DFT results

| Crystal | Space group | System | Method | Computed band gap [eV] |
|---|---|---|---|---|
| GeZrO4 | Cmmm | (010) surface, 13.4 Å film | r2SCAN+rVV10 | 1.74 |